Calculated properties

compound  system  theory  remark  result
Al2O3/Al0.25Ga0.75N(0001) stack  Al atom (bonded to 4 O at 1.69 to 1.79 Å; 4.5 Å into the amorphous Al2O3 from the interface at the Ga face (0001) of Al0.25Ga0.75N) in a stack  HSE06 ΔSCF  atoms' shifts narrowly missed their lab check; one small model of the interface; the glass has partly ordered; the frozen core made Al's shifts 12% off in test molecules; includes this model's interface dipole  core-level Al 2p binding-energy shift (relative to the mean line inside the Al0.25Ga0.75N) 0.62 eV
β-Si3N4(10-10) surface terminated with 4.5 NH2 and 4.5 NH per nm²  band of the rock of NH2 bonded to Si (6 modes per cell), simulation cell of 1.3 nm²  r²SCAN+rVV10  such values missed their lab check in r2SCAN+rVV10  harmonic wavenumber (intensity-weighted mean) 945 cm-1; harmonic wavenumber with D in place of H 731 cm-1
a (001) superlattice of perovskite SrTiO3 and CaTiO3  1 and 1 cation planes in turn, stress-free, space group Pmc21, pseudocubic axes a ≤ b, single domain at 0 K and fixed strain  DFT (LDA)  the same calculation in r2SCAN+rVV10 missed its lab check; the cell is polar, so this may be a frozen ferroelectric's response; omits the quantum motion that keeps real SrTiO3 non-polar  mean static permittivity 163; static permittivity normal to the layers 221; static permittivity along a 135; static permittivity along b 135; static permittivity along c 221
C-for-O substitution in a monoclinic HfO2(001) stack with Ti3AlC(001) electrodes on both sides  N = 7.5×10¹³ cm⁻², 1.5 Å from the electrode's outermost plane at interface 1, site with 2 Hf and 1 Ti bonds  DFT-HSE06  one site in one model; the defect moves or rebonds away from this site; run without spin; not checked against measurements  formation energy at the electrode's Fermi level (against graphite and O2 molecules) 4.42 eV
perovskite SrTiO3 with 1 Ti replaced by Zr in a supercell of 4 formula units  pseudomorphic (001) film on SrMoO3, P1 symmetry  r²SCAN+rVV10  not checked against measurements; for one orientation of the dopants  effective coordination number of Zr 6; largest displacement of Zr from its ideal site 0.04 Å; mean bond length of Ti 1.949 Å; shortest bond of Ti 1.857 Å; effective coordination number of Ti 5.6; largest displacement of Ti from its ideal site 0.15 Å
gaseous RhH(CH2CHCH2)(SiH3)(CO)  -  ωB97X-D3(BJ)  -  dipole moment 2.32 D
gaseous BBr3(CO)  name: tribromo(carbonyl)boron  binary-encounter-Bethe (BEB) theory on Hartree-Fock orbitals with an ωB97M-V threshold  not checked against measurements  peak total electron-impact ionization cross section 15.5 Å²; electron energy at the peak of the ionization cross section 68 eV
Si dangling bond (backed by two Ge and one Si) with Al in place of the Si near the interface of HfO2/SiO2 on Si0.75Ge0.25(001) strained to Si  0.6 Å into the Si0.75Ge0.25 from interface 4, lower (001) face of Si0.75Ge0.25 against SiO2  TASK  one site in one model; the defect moves or rebonds away from this site; the same calculation in HSE06 missed its lab check  transition level above valence band of Si0.75Ge0.25 (0/-2) 0.11 eV